{"compound": "Mg3NpZr2N6", "space_group": "C2/m", "method": "r²SCAN shifted to the HSE06 gap", "computed offset of the absorption onset above the band gap [eV]": 0.13, "energy at which direct absorption first reaches 10 per micrometre [eV]": 1.80, "absorption coefficient at 589 nm from direct transitions [per μm]": 18, "ideal solar cell efficiency η (thickness L = 0.5 μm, direct absorption) [%]": 28.1}
{"compound": "K3Ga3As4", "space_group": "Pnna", "method": "r²SCAN+rVV10 shifted to the HSE06 gap", "computed offset of the absorption onset above the band gap [eV]": 0.07, "energy at which direct absorption first reaches 10 per micrometre [eV]": 2.56, "absorption coefficient at 589 nm from direct transitions [per μm]": 3.6, "ideal solar cell efficiency η (thickness L = 0.5 μm, direct absorption) [%]": 24.8}
{"compound": "Rb4TeS", "space_group": "P4/mmm", "method": "r²SCAN+rVV10 shifted to the HSE06 gap", "computed offset of the absorption onset above the band gap [eV]": 0.35, "energy at which direct absorption first reaches 10 per micrometre [eV]": 3.63, "absorption coefficient at 589 nm from direct transitions [per μm]": 0.00, "ideal solar cell efficiency η (thickness L = 0.5 μm, direct absorption) [%]": 4.3}
{"compound": "NaSmTe2", "space_group": "R-3m", "method": "r²SCAN+rVV10 shifted to the HSE06 gap", "remark": "4f levels left out", "computed offset of the absorption onset above the band gap [eV]": 1.10, "energy at which direct absorption first reaches 10 per micrometre [eV]": 2.87, "absorption coefficient at 589 nm from direct transitions [per μm]": 0.00, "ideal solar cell efficiency η (thickness L = 0.5 μm, direct absorption) [%]": 3.7}
{"compound": "Na2PdRh2Se6", "space_group": "C2/m", "method": "r²SCAN shifted to the HSE06 gap", "computed offset of the absorption onset above the band gap [eV]": 0.26, "energy at which direct absorption first reaches 10 per micrometre [eV]": 1.44, "absorption coefficient at 589 nm from direct transitions [per μm]": 43, "ideal solar cell efficiency η (thickness L = 0.5 μm, direct absorption) [%]": 25.1}
{"compound": "KHg2InSe4", "space_group": "I222", "method": "r²SCAN+rVV10 shifted to the HSE06 gap", "computed offset of the absorption onset above the band gap [eV]": 0.30, "energy at which direct absorption first reaches 10 per micrometre [eV]": 3.17, "absorption coefficient at 589 nm from direct transitions [per μm]": 0.00, "ideal solar cell efficiency η (thickness L = 0.5 μm, direct absorption) [%]": 12.4}
{"compound": "ScCrNbO6", "space_group": "P-31c", "method": "r²SCAN+U shifted to the HSE06 gap", "computed offset of the absorption onset above the band gap [eV]": 0.06, "energy at which direct absorption first reaches 10 per micrometre [eV]": 2.53, "absorption coefficient at 589 nm from direct transitions [per μm]": 0.00, "ideal solar cell efficiency η (thickness L = 0.5 μm, direct absorption) [%]": 17.3}
{"compound": "SmH2I", "space_group": "R-3m", "method": "r²SCAN+rVV10 shifted to the HSE06 gap", "remark": "4f levels left out", "computed offset of the absorption onset above the band gap [eV]": 0.32, "energy at which direct absorption first reaches 10 per micrometre [eV]": 2.64, "absorption coefficient at 589 nm from direct transitions [per μm]": 0.00, "ideal solar cell efficiency η (thickness L = 0.5 μm, direct absorption) [%]": 8.5}
{"compound": "Li2AgThCl8", "space_group": "P-1", "method": "r²SCAN+rVV10 shifted to the HSE06 gap", "computed offset of the absorption onset above the band gap [eV]": 0.05, "energy at which direct absorption first reaches 10 per micrometre [eV]": 1.60, "absorption coefficient at 589 nm from direct transitions [per μm]": 7.8, "ideal solar cell efficiency η (thickness L = 0.5 μm, direct absorption) [%]": 23.3}
{"compound": "LiPbSeI", "space_group": "R3m", "method": "r²SCAN+rVV10 shifted to the HSE06 gap", "computed offset of the absorption onset above the band gap [eV]": 0.37, "energy at which direct absorption first reaches 10 per micrometre [eV]": 3.14, "absorption coefficient at 589 nm from direct transitions [per μm]": 0.00, "ideal solar cell efficiency η (thickness L = 0.5 μm, direct absorption) [%]": 9.9}
{"compound": "CaAuScS3", "space_group": "Cmcm", "method": "r²SCAN shifted to the HSE06 gap", "computed offset of the absorption onset above the band gap [eV]": 0.67, "energy at which direct absorption first reaches 10 per micrometre [eV]": 3.47, "absorption coefficient at 589 nm from direct transitions [per μm]": 0.00, "ideal solar cell efficiency η (thickness L = 0.5 μm, direct absorption) [%]": 3.0}
{"compound": "NaIBr3", "space_group": "P-1", "method": "r²SCAN+rVV10 shifted to the HSE06 gap", "computed offset of the absorption onset above the band gap [eV]": 0.16, "energy at which direct absorption first reaches 10 per micrometre [eV]": 2.88, "absorption coefficient at 589 nm from direct transitions [per μm]": 0.00, "ideal solar cell efficiency η (thickness L = 0.5 μm, direct absorption) [%]": 8.1}
{"compound": "SrPdF5", "space_group": "C2/c", "method": "r²SCAN shifted to the HSE06 gap", "computed offset of the absorption onset above the band gap [eV]": 0.20, "energy at which direct absorption first reaches 10 per micrometre [eV]": 3.09, "absorption coefficient at 589 nm from direct transitions [per μm]": 0.00, "ideal solar cell efficiency η (thickness L = 0.5 μm, direct absorption) [%]": 3.5}
{"compound": "La3AuSiS7", "space_group": "P6_3", "method": "r²SCAN shifted to the HSE06 gap", "computed offset of the absorption onset above the band gap [eV]": 0.49, "energy at which direct absorption first reaches 10 per micrometre [eV]": 3.44, "absorption coefficient at 589 nm from direct transitions [per μm]": 0.00, "ideal solar cell efficiency η (thickness L = 0.5 μm, direct absorption) [%]": 4.8}
{"compound": "Ba2HgSb2", "space_group": "Cmc2_1", "method": "r²SCAN+rVV10 shifted to the HSE06 gap", "computed offset of the absorption onset above the band gap [eV]": 0.14, "energy at which direct absorption first reaches 10 per micrometre [eV]": 1.74, "absorption coefficient at 589 nm from direct transitions [per μm]": 25, "ideal solar cell efficiency η (thickness L = 0.5 μm, direct absorption) [%]": 15.0}
{"compound": "BaCo(PO4)2", "space_group": "R-3", "method": "r²SCAN+U shifted to the HSE06 gap", "computed offset of the absorption onset above the band gap [eV]": 0.09, "energy at which direct absorption first reaches 10 per micrometre [eV]": 2.62, "absorption coefficient at 589 nm from direct transitions [per μm]": 0.00, "ideal solar cell efficiency η (thickness L = 0.5 μm, direct absorption) [%]": 10.4}
{"compound": "SrBi2PdO6", "space_group": "R3", "method": "r²SCAN shifted to the HSE06 gap", "computed offset of the absorption onset above the band gap [eV]": 0.07, "energy at which direct absorption first reaches 10 per micrometre [eV]": 2.62, "absorption coefficient at 589 nm from direct transitions [per μm]": 0.00, "ideal solar cell efficiency η (thickness L = 0.5 μm, direct absorption) [%]": 15.8}
{"compound": "Sr2ZnP2", "space_group": "Ibam", "method": "r²SCAN+rVV10 shifted to the HSE06 gap", "computed offset of the absorption onset above the band gap [eV]": 0.42, "energy at which direct absorption first reaches 10 per micrometre [eV]": 2.62, "absorption coefficient at 589 nm from direct transitions [per μm]": 3.2, "ideal solar cell efficiency η (thickness L = 0.5 μm, direct absorption) [%]": 18.9}
{"compound": "In5As3Se3", "space_group": "Pmm2", "method": "r²SCAN+rVV10 shifted to the HSE06 gap", "computed offset of the absorption onset above the band gap [eV]": 0.40, "energy at which direct absorption first reaches 10 per micrometre [eV]": 2.47, "absorption coefficient at 589 nm from direct transitions [per μm]": 7.5, "ideal solar cell efficiency η (thickness L = 0.5 μm, direct absorption) [%]": 21.5}
{"compound": "TlAgNpCl6", "space_group": "P-31c", "method": "r²SCAN+rVV10 shifted to the HSE06 gap", "computed offset of the absorption onset above the band gap [eV]": 0.07, "energy at which direct absorption first reaches 10 per micrometre [eV]": 3.84, "absorption coefficient at 589 nm from direct transitions [per μm]": 0.00, "ideal solar cell efficiency η (thickness L = 0.5 μm, direct absorption) [%]": 8.9}
{"compound": "Bi3InO7", "space_group": "C2221", "method": "r²SCAN shifted to the HSE06 gap", "computed offset of the absorption onset above the band gap [eV]": 0.13, "energy at which direct absorption first reaches 10 per micrometre [eV]": 0.52, "absorption coefficient at 589 nm from direct transitions [per μm]": 19, "ideal solar cell efficiency η (thickness L = 0.5 μm, direct absorption) [%]": 8.2}
{"compound": "Rb2Pm2HfTe6", "space_group": "C2/m", "method": "r²SCAN+rVV10 shifted to the HSE06 gap", "remark": "4f levels left out", "computed offset of the absorption onset above the band gap [eV]": 0.71, "energy at which direct absorption first reaches 10 per micrometre [eV]": 2.33, "absorption coefficient at 589 nm from direct transitions [per μm]": 0.00, "ideal solar cell efficiency η (thickness L = 0.5 μm, direct absorption) [%]": 11.5}
{"compound": "SrSn3Se4", "space_group": "Pm", "method": "r²SCAN+rVV10 shifted to the HSE06 gap", "computed offset of the absorption onset above the band gap [eV]": 0.11, "energy at which direct absorption first reaches 10 per micrometre [eV]": 1.68, "absorption coefficient at 589 nm from direct transitions [per μm]": 26, "ideal solar cell efficiency η (thickness L = 0.5 μm, direct absorption) [%]": 26.3}
{"compound": "KMgInP2", "space_group": "C2/m", "method": "r²SCAN+rVV10 shifted to the HSE06 gap", "computed offset of the absorption onset above the band gap [eV]": 0.06, "energy at which direct absorption first reaches 10 per micrometre [eV]": 2.93, "absorption coefficient at 589 nm from direct transitions [per μm]": 3.5, "ideal solar cell efficiency η (thickness L = 0.5 μm, direct absorption) [%]": 24.3}